Calculated properties

Within PBEsol on r2SCAN geometries, vanadium diffusing by the vacancy mechanism in TiSi (titanium monosilicide) in Pnma (on the Ti site, paired with a V_Ti, axes b < c < a) (remark: the same calculation in r2SCAN missed its lab check) is found to have an activation energy of diffusion at a fixed vacancy concentration of 3.33 eV.

A Nb dopant on an Al site in Al7InN8 in Cm (ordered compound, not a random alloy, Wyckoff site 4b, 4 × N at d_avg = 1.90 Å) was studied in HSE06, where its emission FWHM at 300 K for hole capture in charge state +1 equals 0.63 eV.